Calculated properties

Crystal; Space group; Case; Theory; Remark; Ionization potential [eV]; experimental value
wolframite indium tantalate; P2/c, No. 13; (001) surface, 10.3 Å film; DFT-PBEsol; -; 6.76; -
strontium chloride; Pnnm, No. 58; (100) surface, 13.2 Å film; DFT-r2SCAN; -; 7.79; -
W2MoS5Se; Cm, No. 8; two-dimensional crystal, 1 layer; PBE+D3(BJ); doubtful; 5.76; -
Y2ScGaN4; R3m, No. 160; (11-20) surface, 4.9 Å film; DFT-HSE06; -; 3.75; -
yttrium niobate; P2_1, No. 4; (100) surface, 5.2 Å film; DFT-PBE; -; 6.79; -
Bi2InSbTe6; -; sheet; PBEsol+D3(BJ); doubtful; 5.32; -
corundum-type indium oxide; R-3c, No. 167; (0001) surface, 9.8 Å film; DFT-r2SCAN; -; 6.54; In2O3 (Ia-3): ionisation energy = 8.15 eV
hafnon (hafnium silicate); -; (110) surface, 7.0 Å film; HSE06@PBE; -; 9.12; -
Zr3TiSe8; Pmm2, No. 25; two-dimensional crystal, 1 layer; PBE+D3(BJ); doubtful; 5.60; -
Mg4ZnO5; C2/m, No. 12; (100) surface, 17.2 Å film; DFT-PBEsol; -; 4.30; -
thortveitite-type magnesium pyroarsenate; -; (110) surface, 15.3 Å film; DFT-PBEsol; doubtful: the cells may differ in a second way, such as a distortion that only some of them made, so their differences needn't come from the stated change; 7.62; -
titanium dioxide; Pnma, No. 62; (010) surface, 3.8 Å film; DFT-HSE06; -; 8.90; TiO2 (anatase, I41/amd): ionisation energy = 7.3 eV (valence band maximum relative to vacuum)
Ga3PAs2; P3m1, No. 156; (11-20) surface, 5.9 Å film; DFT-PBEsol; -; 5.14; -
InScAl2O6; P2_1/c, No. 14; (001) surface, 5.1 Å film; DFT-PBE; -; 6.48; -
WMoO4; Cm, No. 8; two-dimensional crystal, 1 layer; DFT-PBE; -; 6.57; -
SnSiO4; Cmmm, No. 65; (010) surface, 9.7 Å film; DFT-PBE; -; 6.97; -
InGaP2; Pmn21; (110) surface, 10.7 Å film; DFT-PBE; -; 4.67; -
Sn2SbBr; P-6m2, No. 187; (11-20) surface, 4.3 Å film; DFT-HSE06; -; 4.80; -
InScN2; Pna21; (010) surface, 7.0 Å film; RPBE; -; 3.99; -
TaNSe; P21/c; (010) surface, 5.7 Å film; DFT-PBEsol; -; 6.01; -
W4SeS7; -; neutral S vacancy (site 3 of 3) in a sheet, 36-atom cell; DFT-PBEsol; doubtful; 5.79; -
Y2CdZrO6; P21/c; (001) surface, 8.6 Å film; DFT-PBE; -; 5.39; -
zinc-blende indium antimonide; F-43m, No. 216; (110) surface, 9.2 Å film; HSE06+D3(BJ); -; 4.92; ionisation energy = 4.77 eV (single crystal, (110) face, photoelectric threshold)
bismuth telluride; R-3m, No. 166; two-dimensional crystal, 1 layer; PBE+D3(BJ); -; 5.37; Bi2Te3 (R-3m): ionisation energy = 5.3 eV (photoemission threshold)
pyrite-type zinc diselenide; Pa-3, No. 205; (110) surface, 9.0 Å film; WC; -; 5.16; -
antifluorite magnesium silicide; -; (110) surface, 11.2 Å film; DFT-PBE; -; 3.96; -
Al3PAs2; Imm2; (010) surface, 12.0 Å film; LAK; -; 5.79; -
Cd2ZnS2Se; Imm2, No. 44; (010) surface, 4.1 Å film; PW91; -; 5.60; -
wurtzite zinc selenide; -; (10-10) surface, 6.9 Å film; DFT-PBEsol; -; 5.68; ZnSe (F-43m): ionisation energy = 6.7 eV (approximate value)
anhydrite (calcium sulfate); -; (100) surface, 7.0 Å film; DFT (LDA); -; 7.78; -
WSSe; -; neutral W vacancy in a sheet, 36-atom cell; DFT-PBE; doubtful; 4.85; -
tin dioxide; P3_121, No. 152; (10-10) surface, 10.6 Å film; DFT-PBE; -; 7.62; SnO2 (P42/mnm): ionisation energy = 8.6 eV